Relaxed structures from a DFT study of a Si vacancy near the interface of SiO2 on 4H-SiC(1-100)

They can include metastable forms and reference structures, such as a clean host or a free molecule. Learned potentials proposed many of the starting structures, and made any amorphous part.

A periodic cell (C160H8O138Si223, charge -3, net moment 1 μB), relaxed in HSE06:
529
Lattice="12.3112 10.0772 0 -12.3112 10.0772 0 -0.1149 0.7693 25.09" pbc="T T T"
Si -4.68 5.169 0.206
Si 4.535 5.28 0.191
C -4.538 7.074 0.212
C 7.772 7.073 0.206
C -7.691 7.194 0.156
C 4.614 7.194 0.168
H -9.263 10.035 0.183
H 3.045 10.028 0.191
Si -4.678 15.244 0.202
Si 4.533 15.356 0.186
C 1.499 17.262 0.246
Si 1.486 5.294 0.336
C 1.498 7.184 0.257
Si 1.485 15.372 0.33
Si -1.557 5.146 0.376
C -1.562 7.038 0.383
Si -1.557 15.223 0.372
C -1.561 17.115 0.375
Si 3.034 2.785 1.136
C -3.154 4.541 1.143
Si -9.242 7.764 1.138
Si -6.137 7.77 1.069
Si 6.175 7.77 1.071
Si 3.033 12.862 1.135
C -3.154 14.618 1.141
C -6.229 14.654 1.061
C 6.08 14.654 1.06
Si -0.01 2.647 1.176
Si -3.119 2.695 1.245
C -0.004 4.536 1.188
C 3.043 4.679 1.196
Si -3.09 7.756 1.218
Si -0.024 7.759 1.204
Si 3.066 7.762 1.152
Si 9.223 7.756 1.214
C -9.258 9.633 1.203
C -0.069 9.637 1.213
C 3.052 9.629 1.214
C -6.135 9.654 1.176
C -3.111 9.652 1.2
C 6.176 9.654 1.176
C 9.2 9.653 1.196
Si -0.009 12.726 1.177
Si -6.207 12.768 1.157
Si -3.119 12.774 1.246
Si 6.103 12.767 1.155
C -0.004 14.612 1.184
C 3.042 14.755 1.19
Si -0.024 17.837 1.197
C -0.069 19.716 1.206
C 1.538 2.088 2.035
Si -7.713 10.28 2.039
Si 4.602 10.28 2.042
C -7.753 12.179 2.013
C 1.537 12.163 2.039
C 4.557 12.178 2.012
C -1.561 2.08 2.08
Si -10.802 10.271 2.057
Si -4.64 10.267 2.111
Si -1.581 10.263 2.117
Si 1.508 10.271 2.061
Si 7.674 10.266 2.111
Si 10.732 10.261 2.117
C -4.671 12.162 2.08
C -1.561 12.156 2.083
C 7.638 12.163 2.076
Si -6.197 5.216 2.889
Si -3.126 5.21 2.933
Si 6.121 5.217 2.891
C -6.154 7.115 2.858
C 3.063 7.137 2.931
C 6.155 7.116 2.857
Si -3.123 15.29 2.933
C -0.017 17.178 2.941
C 3.07 17.216 2.906
Si -0.021 5.198 2.966
Si 3.054 5.249 2.965
C -3.097 7.106 2.96
C -0.018 7.099 2.955
Si -0.022 15.279 2.964
Si 3.048 15.329 2.96
C -3.097 17.184 2.951
Si -1.563 2.698 3.848
Si 1.518 2.702 3.827
C -4.664 4.593 3.807
C -1.578 4.589 3.822
C 1.52 4.595 3.848
C 4.594 4.6 3.813
Si -4.643 7.734 3.825
Si 1.521 7.745 3.839
Si 7.672 7.735 3.822
Si -7.703 7.75 3.793
Si 4.615 7.751 3.799
C -10.803 9.637 3.82
C -7.71 9.64 3.811
C 1.508 9.632 3.83
C 4.603 9.64 3.815
Si -7.735 12.786 3.812
Si -4.652 12.784 3.844
Si -1.562 12.782 3.848
Si 1.517 12.787 3.829
Si 4.576 12.787 3.811
Si 7.658 12.78 3.842
C -4.66 14.67 3.81
C -1.579 14.665 3.818
C 1.518 14.672 3.845
C 4.589 14.677 3.81
Si 1.528 17.824 3.821
Si -1.557 7.729 3.851
C -4.638 9.621 3.857
C -1.569 9.616 3.864
C 7.676 9.624 3.854
C 10.743 9.62 3.86
Si -1.553 17.805 3.853
Si -0.025 0.176 4.745
C -0.021 2.08 4.705
Si -9.263 10.256 4.712
Si -6.184 10.263 4.72
Si -3.102 10.256 4.746
Si -0.025 10.259 4.733
Si 3.055 10.261 4.711
Si 6.135 10.261 4.724
C -3.105 12.15 4.72
C -0.024 12.149 4.71
C -9.261 12.156 4.702
C -6.193 12.156 4.695
C 3.048 12.156 4.703
C 6.117 12.156 4.694
C 9.203 12.156 4.714
Si 9.214 10.255 4.755
Si -4.653 5.225 5.596
Si -1.572 5.22 5.608
Si 1.511 5.225 5.627
Si 4.598 5.226 5.597
C -7.708 7.123 5.571
C -4.641 7.117 5.592
C -1.561 7.112 5.614
C 1.518 7.119 5.612
C 4.607 7.122 5.579
C 7.672 7.119 5.58
Si -4.636 15.307 5.604
Si -1.566 15.301 5.613
Si 1.494 15.319 5.633
Si 4.583 15.305 5.595
C -1.555 17.186 5.601
C 1.529 17.204 5.564
Si -0.04 2.702 6.487
C -3.11 4.598 6.479
C -0.036 4.598 6.494
C 3.059 4.594 6.495
Si -6.179 7.742 6.478
Si -3.102 7.738 6.497
Si -0.027 7.737 6.51
Si 3.066 7.74 6.489
Si 6.151 7.742 6.49
C -9.263 9.629 6.479
C -6.178 9.63 6.483
C -3.095 9.626 6.508
C -0.028 9.624 6.5
C 3.051 9.628 6.481
C 6.138 9.631 6.487
C 9.22 9.633 6.505
Si -9.272 12.776 6.48
Si -6.183 12.781 6.469
Si -3.094 12.781 6.5
Si -0.037 12.787 6.488
Si 3.04 12.787 6.479
Si 6.131 12.778 6.469
Si 9.219 12.78 6.496
C -6.183 14.668 6.47
C -3.099 14.656 6.483
C -0.047 14.651 6.489
C 3.048 14.674 6.496
C 6.119 14.667 6.464
Si -3.077 17.828 6.498
Si -0.018 17.8 6.54
Si 3.049 17.811 6.491
C -0.027 19.704 6.495
C -7.72 12.152 7.324
C 4.588 12.152 7.323
C -1.56 2.101 7.363
C 1.496 2.078 7.355
Si -10.818 10.248 7.386
Si -7.728 10.254 7.359
Si -4.639 10.261 7.375
Si -1.557 10.266 7.402
Si 1.509 10.261 7.377
Si 4.596 10.257 7.358
Si 7.69 10.254 7.387
C 1.497 12.15 7.355
C -4.644 12.151 7.353
C -1.558 12.157 7.4
C 7.668 12.155 7.352
Si 10.76 10.243 7.452
C -6.156 7.116 8.242
Si -6.174 15.304 8.245
Si 6.119 15.302 8.235
C -3.267 17.12 8.172
C 0.111 17.119 8.17
Si -3.098 5.216 8.266
Si -0.054 5.212 8.285
Si 3.056 5.22 8.284
C -3.096 7.115 8.267
C -0.038 7.111 8.287
C 3.061 7.115 8.268
C 6.143 7.116 8.257
Si -3.078 15.297 8.282
Si 3.035 15.313 8.289
Si -0.045 15.352 8.28
C 3.09 17.199 8.272
Si 1.482 2.688 9.131
C -4.659 4.597 9.088
C 1.493 4.587 9.141
Si -7.688 7.727 9.137
Si -4.633 7.742 9.147
Si 1.512 7.737 9.149
Si 4.624 7.729 9.143
C -7.713 9.612 9.121
C -4.629 9.627 9.142
C 4.596 9.612 9.118
Si -7.719 12.775 9.08
Si -4.644 12.783 9.126
Si 1.484 12.778 9.128
Si 4.59 12.782 9.077
Si 7.668 12.781 9.127
C -4.652 14.656 9.102
Si 1.46 17.797 9.123
Si -1.561 2.649 9.185
C -1.585 4.584 9.207
C 4.61 4.589 9.164
Si -1.579 7.741 9.181
Si 7.701 7.757 9.193
C -10.813 9.622 9.151
C -1.553 9.629 9.174
C 1.5 9.622 9.152
C 7.683 9.635 9.153
C 10.751 9.794 9.176
Si -1.555 12.812 9.194
C 1.489 14.643 9.152
C -1.572 14.686 9.229
C 4.605 14.669 9.159
C -9.255 12.115 9.903
C 3.051 12.111 9.902
C 6.104 12.146 9.947
Si -9.271 10.209 9.998
Si 3.062 10.221 10
Si 9.261 10.247 10.043
Si -6.187 10.257 9.986
Si -3.094 10.273 10.039
Si 6.139 10.261 9.985
C -6.201 12.137 9.951
C -3.113 12.147 10.017
C 9.167 12.167 10.032
C 0.009 2.106 10.116
Si -0.023 10.271 10.079
C -0.013 12.167 10.109
Si -0.069 20.313 10.06
Si -4.663 5.228 10.835
Si -4.654 15.312 10.846
Si 1.475 5.226 10.907
C -7.649 7.108 10.926
C -4.633 7.13 10.931
C 1.511 7.118 10.925
C 4.654 7.107 10.926
Si 1.466 15.313 10.905
C 1.507 17.194 10.909
Si -1.599 5.242 11.006
Si 4.648 5.214 10.973
C -1.604 7.142 10.986
C 7.666 7.125 10.968
Si 4.641 15.294 10.968
Si -1.607 15.385 11.062
C -1.636 17.141 11.301
Si -9.284 12.763 11.595
Si 3.032 12.772 11.594
C 3.028 4.578 11.731
C 6.133 9.679 11.748
Si -6.247 12.745 11.7
Si 6.069 12.75 11.695
C 3.034 14.653 11.729
C -3.195 4.566 11.781
Si 3.104 7.687 11.762
Si -6.146 7.797 11.819
Si -0.035 7.753 11.799
Si 6.165 7.804 11.831
C -9.246 9.556 11.788
C 3.071 9.557 11.781
C -6.178 9.669 11.753
C -3.093 9.688 11.829
Si -3.107 12.758 11.786
Si 9.202 12.762 11.782
C -6.112 14.615 11.845
C -3.202 14.614 11.781
C 6.204 14.626 11.843
Si -0.072 17.816 11.816
Si 3.078 17.752 11.755
Si -0.014 2.742 11.905
C -0.051 4.646 11.922
Si -3.139 7.813 11.86
C -0.021 9.615 11.876
C 9.208 9.691 11.861
Si -0.007 12.838 11.925
C -0.031 14.713 11.94
Si -3.114 17.866 11.928
C -0.028 19.699 11.884
C 1.612 2.044 12.644
Si -7.734 10.268 12.632
Si 4.593 10.274 12.628
C 1.618 12.111 12.645
C -7.801 12.16 12.577
C -4.714 12.186 12.628
C 4.516 12.161 12.567
C 7.596 12.206 12.628
C -1.578 2.089 12.7
Si -10.766 10.211 12.668
Si 1.57 10.215 12.669
Si -4.67 10.327 12.655
Si 7.649 10.337 12.661
C -1.576 12.155 12.706
Si -1.55 10.29 12.773
Si 10.754 10.284 12.769
O -3.623 4.952 13.133
O -3.628 15.012 13.139
O 3.255 6.915 13.22
O 3.282 16.976 13.215
O -0.08 7.098 13.305
Si 2.973 5.323 13.429
Si 2.99 15.387 13.431
O 0.186 17.219 13.359
O -5.923 7.5 13.453
O 6.286 7.542 13.48
O -3.335 7.566 13.497
Si -5.162 14.514 13.494
Si 7.15 14.524 13.497
Si 0.074 5.5 13.596
Si 0.132 15.617 13.604
O -3.45 17.681 13.578
H -1.643 2.479 13.723
H -1.648 12.545 13.729
O 2.12 2.518 13.929
O 2.138 12.561 13.933
O -5.006 12.903 13.866
O 7.302 12.919 13.87
H -7.68 9.825 14.041
H 4.61 9.834 14.037
Si -8.555 12.85 14.099
Si 3.772 12.84 14.095
O 1.551 5.239 14.184
O -10.586 9.745 14.221
O -4.7 9.723 14.176
O 1.722 9.703 14.206
O 7.518 9.777 14.197
O 1.59 15.238 14.21
O 3.981 4.398 14.316
Si -4.652 8.099 14.313
Si 7.556 8.151 14.348
O 4.024 14.461 14.302
O -1.491 9.824 14.354
O 10.81 9.867 14.374
O -5.655 5.127 14.849
O -0.924 5.095 14.807
O -5.714 15.183 14.828
O -0.894 15.247 14.816
O -8.115 12.169 15.476
O 4.2 12.157 15.476
Si 1.734 19.087 15.643
Si 1.765 9.009 15.651
O 2.762 17.823 15.743
O 2.788 7.745 15.754
O -4.641 7.833 15.916
Si -1.121 9.438 15.878
Si -1.16 19.504 15.884
O 7.55 7.886 15.955
O 0.24 8.552 15.977
O 0.211 18.634 15.979
Si -0.981 4.68 16.36
O -7.251 6.414 16.435
O -1.273 13.226 16.446
Si -0.949 14.814 16.361
Si -6.207 15.234 16.352
Si 6.101 15.248 16.354
O -1.299 3.096 16.454
O 5.073 6.405 16.471
O -2.342 8.709 16.619
O 9.912 8.685 16.591
O -10.04 10.095 16.746
O 2.297 10.109 16.733
Si -8.341 7.531 16.806
Si 3.99 7.529 16.828
O -0.801 10.739 16.765
O 11.455 10.689 16.843
Si -8.116 12.92 16.902
Si 4.207 12.921 16.895
O 5.492 13.871 16.943
O -6.833 13.874 16.968
O 2.946 3.848 17.107
O 0.437 4.919 17.15
O -2.196 5.44 17.09
O -7.694 9.025 17.068
O 4.631 9.026 17.088
O 2.968 13.936 17.104
O -2.155 15.559 17.126
Si -3.797 8.366 17.224
Si 8.461 8.377 17.226
O 0.469 15.035 17.157
O -4.862 15.331 17.195
O -4.912 5.297 17.265
Si -0.611 12.149 17.448
Si -0.633 2.036 17.474
O 0.921 2.414 17.71
Si -8.725 10.152 17.692
Si 3.603 10.16 17.698
O 0.936 12.524 17.716
Si 1.521 3.913 17.838
Si 1.546 14.021 17.838
O -8.13 11.646 17.912
O 4.196 11.654 17.915
Si -3.528 5.543 17.999
O -4.528 9.646 17.964
O 7.765 9.664 17.988
Si -3.519 15.628 17.986
O 3.264 7.119 18.225
O 3.263 17.188 18.21
O -3.628 7.153 18.326
O -3.682 17.231 18.32
O -1.278 2.184 18.943
O -1.279 12.233 18.912
O -3.461 14.464 19.138
O -3.451 4.381 19.15
O -9.104 9.606 19.174
O 3.2 9.618 19.175
O 1.796 4.317 19.379
O 1.828 14.418 19.38
Si -8.968 8.03 19.54
Si -4.301 10.216 19.497
Si 8.009 10.222 19.517
Si 3.342 8.044 19.551
O -2.733 9.805 19.646
O 9.58 9.816 19.65
O -4.433 11.878 19.778
O 7.875 11.883 19.8
O -7.493 7.779 20.142
O 4.816 7.802 20.154
Si -3.769 13.35 20.302
Si 8.543 13.349 20.32
O -0.607 8.196 20.368
O -0.606 18.274 20.362
Si -1.042 2.195 20.542
O 2.089 7.655 20.466
O -5.31 9.332 20.466
O 7.008 9.334 20.494
Si -1.039 12.269 20.511
O 2.09 17.717 20.456
Si -1.642 9.401 20.762
Si -1.64 19.478 20.761
Si 1.205 4.357 20.88
Si 1.212 14.437 20.87
O 0.18 3.119 21.041
O 0.411 5.77 21.048
O -0.79 10.756 21.044
O 0.187 13.194 20.998
O 0.408 15.843 21.047
O -2.42 2.824 21.1
Si 0.625 7.377 21.077
Si -6.209 8.084 21.067
Si 6.103 8.085 21.082
O 11.523 10.754 21.054
O -2.415 12.902 21.07
Si 0.625 17.451 21.069
O -5.381 6.698 21.253
O 6.921 6.691 21.255
O -4.54 14.275 21.431
O 7.77 14.282 21.439
O 2.432 4.166 21.954
O -2.622 8.985 21.967
O 9.688 8.98 21.961
O 2.427 14.233 21.955
Si -4.516 5.667 22.175
Si -4.519 15.737 22.171
O -3.079 16.515 22.345
O -3.075 6.442 22.353
O -6.834 8.367 22.52
O 5.476 8.354 22.538
O 0.64 7.909 22.587
O 0.644 17.989 22.577
Si -2.932 7.898 23.088
O -9.371 8.992 23.137
O 2.938 8.988 23.144
Si -2.935 17.971 23.082
Si 2.743 4.521 23.508
Si 2.74 14.593 23.507
Si -7.832 8.941 23.63
Si 4.476 8.939 23.64
O -4.993 5.483 23.723
Si 1.411 8.799 23.673
O -11.549 10.307 23.698
O 0.762 10.305 23.705
O -4.992 15.553 23.72
Si 1.412 18.879 23.665
O 4.092 5.429 23.766
O -7.33 10.501 23.754
O 4.978 10.498 23.756
O 4.092 15.5 23.762
O 1.459 5.431 23.922
O -4.305 8.238 23.925
O 8.003 8.234 23.918
O -1.815 10.947 23.919
O -4.656 10.978 23.884
O 7.653 10.98 23.883
O 10.495 10.951 23.913
O 1.458 15.506 23.917
H -1.625 15.581 24.048
H -1.622 5.508 24.052
O -1.659 8.114 24.067
O -1.661 18.188 24.058
Si -0.328 1.039 24.589
O 2.863 3.272 24.573
Si -0.328 11.115 24.594
Si -6.13 11.197 24.582
Si 6.18 11.196 24.581
Si -3.236 11.285 24.633
Si 9.075 11.286 24.63
O 2.858 13.345 24.574
O -0.09 2.656 24.781
O -0.09 12.73 24.785
O -6.343 12.804 24.765
O 5.964 12.803 24.763
O -3.226 12.904 24.834
O 9.084 12.907 24.831
